Relaxed structures from a DFT study of one impact of a neutral 25 eV O atom on a rearranged form of bare β-Si3N4(0001); incident along the normal, aimed at a point 0.1 Å from the highest Si atom, on a line that passes 0.10 Å from Si 0.6 Å below the top and 1.66 Å from N at the top

They can include metastable forms, forms that only their symmetry keeps from distorting, and reference structures, such as a clean host or a free molecule. Many lattices were held, and may come from another functional. Learned potentials proposed many of the starting structures, and made any amorphous part.

A slab after an impact (18 H, 60 N and 45 Si atoms), relaxed in r2SCAN with the first 60 atoms held:
123
Lattice="-6.5791 11.3953 0 -13.1581 0 0 0 0 21.5" pbc="T T F"
H -2.251 0.976 2
H -6.299 1.361 2
H -11.187 1.461 2
H -8.83 4.775 2
H -12.878 5.159 2
H -4.608 5.26 2
H -15.409 8.573 2
H -6.299 8.957 2
H -11.187 9.058 2
H -8.612 1.866 2.36
H -13.816 2.727 2.36
H -3.89 3.005 2.359
H -15.191 5.664 2.36
H -7.236 6.525 2.36
H -10.469 6.803 2.359
H -8.612 9.463 2.36
H -13.816 10.323 2.36
H -17.048 10.602 2.359
N -4.386 0 3.197
Si -2.672 0.212 3.197
Si -5.427 1.379 3.197
Si -11.638 2.207 3.197
N -13.362 2.392 3.197
N -8.549 2.426 3.197
N -4.406 2.779 3.197
N -10.965 3.798 3.197
Si -9.251 4.011 3.197
Si -12.006 5.177 3.197
Si -5.059 6.006 3.197
N -15.128 6.225 3.197
N -6.782 6.191 3.197
N -10.985 6.577 3.197
N -4.386 7.597 3.197
Si -15.83 7.809 3.197
Si -5.427 8.975 3.197
Si -11.638 9.804 3.197
N -13.362 9.989 3.197
N -8.549 10.023 3.197
N -17.564 10.375 3.197
N -8.772 0 4.649
N -2.173 1.02 4.649
N -11.188 1.372 4.649
N -6.376 1.406 4.649
Si -8.099 1.591 4.649
Si -14.31 2.42 4.649
Si -3.908 3.586 4.649
N -2.193 3.799 4.649
N -8.752 4.818 4.649
N -12.955 5.205 4.649
N -4.609 5.171 4.649
Si -14.678 5.389 4.649
Si -7.731 6.218 4.649
Si -10.487 7.384 4.649
N -8.772 7.597 4.649
N -15.331 8.617 4.649
N -11.188 8.969 4.649
N -6.376 9.003 4.649
Si -8.099 9.188 4.649
Si -14.31 10.017 4.649
Si -17.066 11.183 4.649
Si -11.942 5.016 6.022
N -10.871 6.375 5.974
Si -2.637 0.215 6.081
Si -5.329 1.307 6.062
Si -11.697 2.182 6.11
N -8.393 2.366 6.132
N -13.384 2.551 6.098
N -4.383 2.78 6.107
N -10.889 3.679 6.086
Si -5.193 6.002 6.112
N -15.01 6.261 6.136
N -6.924 6.36 6.138
N -4.376 7.513 6.073
Si -15.838 7.797 6.061
Si -5.338 8.943 6.068
Si -11.706 9.77 6.127
N -13.402 10.062 6.111
N -17.534 10.389 6.106
N -10.898 11.295 6.089
Si -9.169 3.931 6.162
N -8.369 10.069 6.175
N -10.087 6.366 7.205
N -2.35 1.337 7.314
N -15.582 8.89 7.325
N -11.516 1.245 7.517
N -5.016 5.03 7.494
Si -8.002 6.569 7.518
N -6.116 1.084 7.626
Si -7.783 1.663 7.623
Si -14.35 2.596 7.556
Si -3.888 3.721 7.574
N -12.68 5.121 7.584
Si -14.372 5.58 7.64
N -11.565 8.825 7.555
N -6.096 8.815 7.644
Si -14.378 10.107 7.566
Si -17.026 11.298 7.577
Si -7.705 9.495 7.72
N -8.728 0.186 7.787
N -15.314 4.056 7.78
Si -10.332 7.838 8.153
N -8.62 8.107 8.182
Si -6.253 4.196 8.492
Si -8.829 4.255 8.505
Si -11.269 5.492 8.624
Si -12.685 0.525 8.654
N -7.62 3.004 8.684
N -7.491 5.452 8.704
Si -12.803 8.028 8.72
Si -4.887 1.435 8.843
N -14.245 6.892 8.754
N -7.545 10.807 8.785
Si -2.12 0.713 8.915
N -4.862 3.13 8.944
Si -15.364 8.217 8.914
Si -18.027 9.076 8.876
N -13.779 1.84 9.041
N -17.936 10.762 9.013
N -13.87 9.346 9.072
N -10.264 4.403 9.309
N -11.448 7.098 9.321
N -3.687 0.557 9.511
N -16.909 8.113 9.557
